First-principles data

formula	system	functional	remark	result
α-quartz SiO2(10-10) with 7.6 vicinal silanols per nm²	etch step (*O)3Si(OH) + HF(g) + HF(g) → (*O)3SiF + HF(g) + H2O(g) (HF replacing OH, with a second HF as the proton's relay), A_cell = 1.31 nm²	HSE06-D3(BJ)//r2SCAN+rVV10	not checked against measurements	co-adsorption energy of the two reactant molecules (negative if bound) -1.11 eV; reaction energy from separated reactants to separated products 0.06 eV; reaction energy from separated reactants to adsorbed products -0.92 eV; E(both gaseous products desorbed) − E(both adsorbed) 0.98 eV
Si(100)-(2×1), with one H on each dimer atom	etch step (*Si)2(*SiH)SiH + HF(g) + H2O(g) → (*Si)2(*SiH)SiF + H2(g) + H2O(g) (HF replacing H, with H2O as the proton's relay), 1.18 nm² cell	RPBE//r2SCAN+rVV10	not checked against measurements	co-adsorption energy of both molecules before reaction (negative if bound) 0.06 eV; reaction energy from the separated reactants to the separated products -0.85 eV; reaction energy from the separated reactants to the adsorbed products, before desorption -0.78 eV; E_des,total (both gaseous products) -0.08 eV